Computed values

Measurements on Ga0.75Al0.25As (alloy, F-43m) find a band gap of 1.81 eV (film, 300 K, direct, reflectivity). HSE06 hybrid DFT predicts that Ga3AlAs4 (space group #38) has a theoretical band gap of 1.43 eV.
AM05 gives a neutral vacancy on the Pd sublattice (site 3 of 7) in Pd14CuBi (space group #38) (32-atom simulation cell, with respect to the elemental phases) (remark: doubtful: it includes the strain energy of another functional's geometry) a formation energy of 1.45 eV.
r2SCAN meta-GGA predicts that a neutral vacancy on the Pd sublattice in SrScPd2Al (space group #119) (25-atom simulation cell, with respect to the elemental phases) has a formation energy of 2.30 eV.
r2SCAN meta-GGA predicts that RhPdZnAl (space group #99) has a density of states within about 0.2 eV of the Fermi level of 0.291 states/eV per atom and a mean Fermi velocity of 6.249 10⁵ m/s.
PET-OMAD-S (machine-learned potential) predicts that Ca2Pd6Ga (space group #12) has a volume of 17.6 Å³ per atom.
PET-MAD-S 1.6 (machine-learned potential) gives a neutral vacancy on the Nb sublattice in NbRhAu (space group #107) (27-atom simulation cell, with respect to the elemental phases) a formation energy of 2.48 eV.
r2SCAN meta-GGA gives a neutral Zr interstitial in Zr (space group #225) (cell size N_atoms = 27) a largest shift of a host atom of 0.340 Å.
GAM gives Yb2Ni4As3P (space group Amm2) a volume of 15.5 Å³ per atom.